Calculated properties

Calculations on CsLiHgSe<sub>2</sub> [I-4m2] with r2SCAN+rVV10 yield a formation energy per atom of -1.06 eV atom⁻¹. With r2SCAN shifted to the HSE06 gap, we obtain for ScTaRh<sub>2</sub>Sb<sub>2</sub> [Pmn2<sub>1</sub>] a long-wavelength refractive index of 3.88, a high-frequency dielectric constant of 15.0, a RI at 589 nm of 5.15, a static electronic birefringence of 0.012, a refractive-index anisotropy at 589 nm of 0.092 and an optical absorption edge at 1 μm⁻¹ (direct transitions only) of 1.96 eV. With r2SCAN meta-GGA, we obtain for BiAuO<sub>3</sub> [Cmcm] an occupation n_6s per Bi atom of 1.9, a band center ε_6s − E<sub>VBM</sub> of occupied Bi states of -9.27 eV, an occupation n_6p per Bi atom of 1.3, a band center ε_6p − E<sub>VBM</sub> of occupied Bi states of -4.46 eV, an occupation n_5d per Au atom of 8.8 and a band center ε_5d − E<sub>VBM</sub> of occupied Au states of -4.49 eV. With r2SCAN+U, we obtain for MnF<sub>3</sub> (manganese trifluoride) [Pbam] an energy above the convex hull of 13 meV/atom and a density of 3.33 g/cm³. When MnF3 (triclinic, distorted rhombohedral, P-1) is measured, the density is 3.66 g/cm³ (powder, X-ray diffraction). Calculations on Ag<sub>5</sub>MnTe<sub>6</sub> [C2/m] with r2SCAN+rVV10 yield an Ag 4d PDOS at E<sub>F</sub> (states/eV/Ag atom) of 0.15, a Mn 3d PDOS at E<sub>F</sub> (states/eV/Mn atom) of 0.28, a Te 5s PDOS at E<sub>F</sub> (states/eV/Te atom) of 0.011 and a Te 5p PDOS at E<sub>F</sub> (states/eV/Te atom) of 0.74. With r2SCAN meta-GGA, we obtain for CaZrTi<sub>2</sub>O<sub>7</sub> [C2] a stiffness coefficient c<sub>44</sub> of 40.7 GPa, a stiffness coefficient c<sub>55</sub> of 54.2 GPa, a stiffness coefficient c<sub>66</sub> of 44.1 GPa, a stiffness coefficient c<sub>15</sub> of 10.5 GPa, a stiffness coefficient c<sub>25</sub> of 32.3 GPa and a stiffness coefficient c<sub>35</sub> of 5.7 GPa. With r2SCAN meta-GGA, we obtain for ScFe2CoC [P4/mmm] a logarithmic volume derivative of the magnetic moment of 1.81 and an incompressibility K of 138 GPa. With r2SCAN meta-GGA, we obtain for Ti2NiPd6 [Fmmm] an occupation n_3d per Ti atom of 2.7, an occupied Ti 3d band center relative to the Fermi level of -2.94 eV, an occupation n_3d per Ni atom of 8.9, an occupied Ni 3d band center relative to the Fermi level of -1.77 eV, an occupation n_4d per Pd atom of 9.3 and an occupied Pd 4d band center relative to the Fermi level of -3.36 eV.